Calculated properties

| formula | case | theory | remark | oxygen-17 quadrupolar coupling C_Q [MHz] | EFG tensor asymmetry |
|---|---|---|---|---|---|
| InGaZnO4 in the amorphous phase | O atom (bonded to 1 In and 3 Zn; 2.74 Å from the defect) at interstitial H (charge -1; as H on metal; nearest metals In at 1.9 Å, In at 2.0 Å, Zn at 3.3 Å, Zn at 3.3 Å and Ga at 3.3 Å) | r2SCAN | such values missed their lab check; a learned potential made the glass; usually not the lowest form at this charge | 1.64 | 0.81 |